DFT results

With r²SCAN+U, we obtain for MgMnO₃ [Pnma, no. 62] (T = 600 K) a frequency below which phonons contribute 50% of κL in 100 nm grains of 114 cm^-1 and a frequency below which phonons contribute 90% of κL in 100 nm grains of 409 cm^-1.
With r²SCAN+U, we obtain for CaCoF₆ [R3̄, no. 148] (T = 300 K) a frequency below which phonons contribute 50% of κL in 100 nm grains of 45 cm^-1 and a frequency below which phonons contribute 90% of κL in 100 nm grains of 236 cm^-1.